DFT results

HSE06 on r²SCAN+rVV10 geometries predicts that a free-standing (001) film of 3 cation layers cut from polar orthorhombic (Pca21) HfO2 (polar axis c, with 2 H2O taken up on each face and 1 × (H⁺ taken off on the positive face and H⁺ added on the negative face) per 26 Å² cell) (remark: not checked against measurements; the bare film is only metastable; sensitive to the arrangement of H) has a ΔIP vs. bare film (bulk VBM reference, mean of both surfaces) of -1.80 eV. transition-state theory with Eckart tunneling on r²SCAN-D4//ωB97X-D3(BJ) predicts that the ligand-exchange pathway from SiH2ClCH3 + AlH3 to SiH3Cl + AlH2(CH3) in the gas phase (remark: not checked against measurements) has a log₁₀ of the second-order rate constant (cm³ molecule⁻¹ s⁻¹) in the infinite-pressure limit at 100 °C of -23.3, a log₁₀ of the second-order rate constant (cm³ molecule⁻¹ s⁻¹) in the infinite-pressure limit at 200 °C of -21.3, a log₁₀ of the second-order rate constant (cm³ molecule⁻¹ s⁻¹) in the infinite-pressure limit at 300 °C of -20.0 and a log₁₀ of the second-order rate constant (cm³ molecule⁻¹ s⁻¹) in the infinite-pressure limit at 400 °C of -19.0. GGA-PBEsol predicts that the band of the bend of OH bonded to Hf and two Zr (the lower in wavenumber of 2 such; one mode per cell) at the reacting site before the step O-H* + O-HfCl3* → (O)2HfCl2* + HCl (earlier: HfCl4 binds at O-H and loses Cl as HCl) on hydroxylated m-ZrO2(-111) with 4.5 bridging OH/nm² (cell covering 1.3 square nanometres) (remark: not checked against measurements) has an IR intensity per cell with the field normal to the surface of 14 km/mol. PBEsol on HSE06 geometries predicts that Li on Mg's site next to Na on Mg's site in MgO (Fm-3m) (charge 0, spin 1, about C2v symmetry, nucleus: Na with 6 O at 2.20 to 2.27 Å, part of the defect, 2.27 Å from the atom with the most spin) (remark: HSE06, which gave the structure, may spread the hole too far) has a ²³Na nuclear quadrupole coupling constant of -1.40 MHz and a site spin magnetisation (Voronoi-cell integration) of -0.001 electrons. HSE gives oxygen interstitial close to the amorphous HfO2/amorphous InGaZnO4 interface (6.1 Å into the amorphous InGaZnO4 from interface 1, bonded to 1 In + 1 O + 1 Zn at charge 0, bonded to 3 Ga + 1 In at charge -2) (remark: one site in one model; one charge is only metastable; the glass itself may hold the carrier; this method missed its lab check; includes rebonding) a ΔQ between the relaxed geometries of charge states 0 and -1 of 13.8 amu^½ Å. LDA on r²SCAN+rVV10 geometries predicts that ferroelectric orthorhombic (Pca2_1) Hf0.5Zr0.5O2(001) sandwiched between RuAl(110) electrodes under short-circuit conditions (8 cation planes thick, ordered alloy, CsCl-type RuAl strained to fit the film, abrupt single-domain model, polarization counted from cubic fluorite, with 1 O added for each outermost cation at its top interface, polarized away from the top interface) (remark: not checked against measurements; an electrode reconstructed; includes any change in the interface's reconstruction) has an oxidation energy of the stoichiometric interface (relative to O2 at 0 K, uncorrected) of -3.79 eV per O added. optB86b-vdW on r²SCAN geometries gives vacancy-mediated migration of zinc in hexagonal VN (P-6m2) (replacing nitrogen, with a nitrogen-site vacancy as its partner) (remark: the same calculation in r2SCAN missed its lab check; an upper bound; a structure wasn't relaxed in its final electronic state) an E_a for diffusion at constant c_v of 2.35 eV. harmonic transition-state theory on r²SCAN+rVV10//rev-vdW-DF2 gives the reaction Ni(iPr-amd)2* → Ni(CH3CH(CH3)NC(CH3)NC(CH3)CH3)(iPr-amd)* + H* on Al/Ni-terminated NiAl(110) precovered with 3.0 C2H5 per nm² (1.64 nm² cell, iPr-amd: N,N'-diisopropylacetamidinate) (remark: the same calculation in rev-vdW-DF2 missed its lab check on clean surfaces' barriers; may be too fast, as any rise to the separated fragments isn't counted) a log10 k_f(200 °C) in s⁻¹ of 3.6, a log10 k_f(300 °C) in s⁻¹ of 5.6, a log10 k_f(400 °C) in s⁻¹ of 7.1 and a log10 of the reactive uptake coefficient at 300 °C, excluding site blocking by the layer of -5.3. HSE gives the Cu_Ge defect in rutile GeO2 (charge +1, spin 2, about C2v symmetry, nucleus: Ge with 6 O at 1.82 to 1.98 Å, 2.94 Å from the atom with the most spin, mean of 2 alike) (remark: the isotropic part lacks core polarization) a principal HFCC A(⁷³Ge), smallest in magnitude of 3.14 MHz, a principal HFCC A(⁷³Ge), intermediate in magnitude of 3.37 MHz and a ⁷³Ge principal hyperfine coupling constant (largest in magnitude) of 3.46 MHz. harmonic transition-state theory on RPBE//rev-vdW-DF2 predicts that H abstraction from BH3* forming BH2* and H* on Mo(321) functionalized with 1.8 acac per nm² (1.67 nm² cell, acac: acetylacetonate) (remark: the layer has a lower arrangement that the search missed; any barrier to entering the layer is left out) has a log10 of the reactive uptake coefficient at 300 °C, excluding site blocking by the layer of 0.0. optB86b-vdW on r²SCAN geometries gives the Ga_Zr defect in hexagonal Zr (P6_3/mmc) (remark: not checked against measurements) a heat of solution of Ga from bulk gallium of -0.92 eV. r²SCAN+rVV10 gives a C atom (in a molecule with no bond to the surface; bonded to 2 H, N and C; one of 2 alike) of intact adsorbed SiH3(NEt2) on SiO2(101) (α-cristobalite, single SiOH: 4.9 nm⁻²) (at a coverage of 0.61/nm²) a bond length d(C-H) of 1.09 Å, a bond length d(C-N) of 1.48 Å, a r(C-C) of 1.52 Å and a vertical distance above the highest heavy atom of the adsorbate-free surface of 1.2 Å.